According to RPBE, Pb3SiSe (space group P3m1) has a DOS within ~0.2 eV of EF of 0.335 states/eV per atom. According to GLLB-SC, a 2D slab of SnPbSSe (-0.75% biaxial strain in its plane) has an orientationally averaged effective hole mass (harmonic average) of 0.198 m0. At the HSE06@PBE level, hexagonal WO3 (space group P6/mmm) (+1.6% uniaxial strain along [0001]) shows a theoretical minimum direct band gap of 2.988 eV. Experimentally, unstrained WO3 (P21/c) has a smallest direct gap of 3.5 eV (direct optical gap, photoelectrochemical). At the LDA level, Ga6AsSb5 (space group P3m1) shows an enthalpy of formation of -0.14 eV atom⁻¹. At the rSCAN level, WReSeTe3 (space group P3m1) shows a DOS within ~0.2 eV of EF of 0.492 states/eV per atom. According to WC, LiInO2 (space group I41/amd) has an effective mass of electrons of 0.29 m0. At the PBEsol level, TaNbCo4 (space group P-6m2) (spins ferromagnetic) (remark: doubtful: it includes the strain energy of another functional's geometry) shows an enthalpy of formation of -0.22 eV atom⁻¹. At the GW (G0W0@PBEsol) level, CdSiCS (space group P3m1) (-1.5% uniaxial strain along [0001]) shows a theoretical energy band gap of 1.66 eV. At the LDA level, Sr2RuSnO6 (space group P4/mcc) shows a DOS within ~0.4 eV of EF of 0.463 states/eV per atom, a spin polarisation near the Fermi level of -16.07 % and a max. atomic spin moment ms of 0.454 μB. According to PBE+D3, In2SeS (space group P-6m2) (remark: without LO-TO splitting) has a maximum zone-center phonon frequency (no LO-TO splitting) of 272 1/cm. At the MS2 level, TaNbSe5 (space group Pmn21) shows an orientationally averaged effective hole mass (harmonic average) of 0.689 m0. At the r2SCAN level, HfGe2SiO8 (space group P3) (+2.4% biaxial strain in the (0001) plane) shows a theoretical energy band gap of 4.06 eV.